First-principles data

At the GW (G0W0@PBE) level, α-NaAlH$_{4}$ shows a calculated direct band gap of 6.973 eV.

At the PBE level, KMgAs in P4/nmm (+1.5% biaxial strain in the (100) plane) (remark: without LO-TO splitting) shows a highest-frequency Γ mode without LO–TO splitting of 285 1/cm.

According to HSE06@PBE, Ag2Li2Ta3NbO12 in R3 has a calculated direct band gap of 4.076 eV.

According to r2SCAN+D3(BJ), GaBNSb in P$\bar{6}$m2 has a crystallographic density D$_{x}$ of 4.735 g/cm^3, an average distance from each atom to its closest neighbor of 2.009 angstrom, a unit-cell parameter a of 3.480 angstrom and a ⟨d$_{NN}$⟩ (Sb site, 3-fold coordination) of 2.009 angstrom.

According to GFN1-xTB (tight binding), Ga$_{3}$PAs$_{2}$ in P3m1 has a Hill shear modulus of 29.66 GPa, a Hill-averaged Young's modulus of 76.44 GPa, a second-order elastic constant C$_{11}$ of 105.3 GPa, a second-order elastic constant C$_{12}$ of 43.57 GPa, a second-order elastic constant C$_{13}$ of 34.79 GPa and a second-order elastic constant C$_{33}$ of 106.4 GPa.

According to RPBE, a 2D sheet of GaS (-1.2% biaxial strain in its plane) has a calculated energy gap of 2.3 eV.

According to PET-MAD-S 1.6 (machine-learned potential), ZrTa$_{2}$C$_{3}$ in C2/m (C2/m order) has an atomic volume of 12 Å^3/atom.

According to r2SCAN, Pt2SnSi in Pmn21 (-1% biaxial strain in the (001) plane) (remark: doubtful) has a strain energy per atom of 2.579 meV/atom.